Computed values

## 1T-vanadium(IV) selenide (P-3m1), Cd on the vanadium site, 1/9 substitution
LDA results
near-Fermi-level density of states (DOS, window half-width ≈ 0.4 eV): 0.731 states/eV per atom
maximum atom-resolved spin moment: 0.000 μB

## ordered Sn0.5Ge0.1875Si0.3125 (Pm)
r2SCAN+SOC results
near-Fermi-level density of states (DOS, window half-width ≈ 0.4 eV): 0.092 states/eV per atom